Crystal	Symmetry	System	Method	Remark	Result
ZrTa8Nb2 intermetallic	-	film with its surfaces parallel to the (001) planes, ~7 Å thick, indexed on the ordered crystal's axes, outermost Ta replaced by Hf	r2SCAN	-	DOS within ~0.2 eV of E_F 1.112 states/eV per atom
orthorhombic BaPtBi3 intermetallic	Pmn21	-	HSE06	-	DOS within ~0.2 eV of E_F 0.409 states/eV per atom
(10-10) rhombohedral magnesium vanadium nitride MgVN2 surface	R-3m	4.2 Å slab	PBEsol	-	DOS within ~0.2 eV of E_F 0.426 states/eV per atom; spin polarization near E_F 50.04 %; maximum local spin moment 0.901 Bohr magnetons
LaYAgCu intermetallic	-	film with its surfaces parallel to the (110) planes, around 8 angstroms thick, outermost silver swapped out for gold	MS1	-	DOS within ~0.2 eV of E_F 0.804 states/eV per atom
SrCaPtAl	R3m	(11-20) surface, 10.8 Å film	PBEsol	-	DOS within ~0.2 eV of E_F 0.776 states/eV per atom
hexagonal HfCuZn intermetallic	P-62m	(10-10) surface, 17.5 Å slab	PBEsol	-	DOS within ~0.2 eV of E_F 0.761 states/eV per atom
tetragonal IrPt intermetallic	P4/nmm	(1 0 0) surface, 6.8 Å slab	HISS+SOC	-	DOS within ~0.2 eV of E_F 0.749 states/eV per atom
SrMgPd	Pnma	(100) surface, 7.5 Å film	optB88-vdW	-	DOS within ~0.2 eV of E_F 0.413 states/eV per atom
monoclinic Ca3Pt4Ga2 intermetallic	C2/m	(0 1 0) surface, 8.5 Å slab	HSE06	-	DOS within ~0.2 eV of E_F 0.406 states/eV per atom
tetragonal PdNi4Cu4 intermetallic	I4/mmm	-	PBEsol+SOC	-	DOS within ~0.2 eV of E_F 1.183 states/eV per atom; maximum local spin moment 0.288 Bohr magnetons; maximum on-site orbital magnetic moment (absolute value) 0.029 Bohr magnetons
orthorhombic MnCo2 intermetallic	Cmcm	(0 0 1) surface, 3.9 Å slab	PBEsol+SOC	-	DOS within ~0.2 eV of E_F 1.462 states/eV per atom; maximum local spin moment 1.115 Bohr magnetons; maximum on-site orbital magnetic moment (absolute value) 0.050 Bohr magnetons
(0 1 0) orthorhombic plutonium osmium boride PuOsB4 surface	Cmmm	9.4 Å slab	PBEsol+SOC	not the ground state	DOS within ~0.2 eV of E_F 1.002 states/eV per atom; maximum local spin moment 4.200 Bohr magnetons; maximum on-site orbital magnetic moment (absolute value) 2.475 Bohr magnetons
tetragonal Pt4NiCu4 intermetallic	I4/mmm	(0 0 1) surface, 3.7 Å slab	PBEsol	-	DOS within ~0.2 eV of E_F 1.223 states/eV per atom; spin polarization near E_F -38.81 %; maximum local spin moment 0.917 Bohr magnetons
monoclinic Ta3WMo intermetallic	C2/m	(1 1 0) surface, 8.6 Å slab	r2SCAN+SOC	-	DOS within ~0.2 eV of E_F 0.826 states/eV per atom
(1 0 0) tetragonal strontium ruthenium rhodium phosphide SrRuRhP2 surface	I-4m2	5.9 Å slab	LDA	-	DOS within ~0.2 eV of E_F 0.707 states/eV per atom
hexagonal Pt3In intermetallic	P63/mmc	(0001) surface, 11.5 Å slab	r2SCAN+rVV10	-	DOS within ~0.2 eV of E_F 0.836 states/eV per atom